Computed values

hydroxylated α-cristobalite SiO2(101) (single silanols, 4.9 OH/nm²), band of the bend of CH bonded to two C and Ru (mixed with the C-C stretch of CH bonded to two C and Ru; the highest in wavenumber of 5 such; 2 modes per cell) at the reacting site before the step O-Ru(C5H5)* + H2O + H2O → O-Ru(OH)* + CpH + H2O (earlier: RuCp2 binds at O-H and loses Cp as CpH), cell area 1.6 nm²
functional: GGA-PBEsol
remark: such values missed their lab check in r2SCAN+rVV10
harmonic wavenumber (intensity-weighted mean): 1378 cm-1